Simulation summary

[DFT-PBEsol] monoclinic Mg₃ZnSeTe₃ (No. 8): volume = 30.1 Å³/atom
[DFT-r2SCAN] B2 PdAl (Pm-3m): unit cell dimension a = 3.051 Å, crystal density = 7.799 g cm⁻³, ⟨d_NN⟩ = 2.642 Å [experiment: a = 3.036 Å (CsCl type, high-temperature form), density 7.812 g/cm³ (cubic, phase stable above 1128 K, X-ray)]
[SevenNet-l3i5 (machine-learned potential)] rhombohedral VRuCoSi₃ (No. 160): lowest ω_opt(Γ) (< 0 if imaginary) = 79.57 1/cm
[DFT-HSE06] Ag3Ga2 (P-3m1): lowest ω_opt(Γ) (< 0 if imaginary) = 41.83 1/cm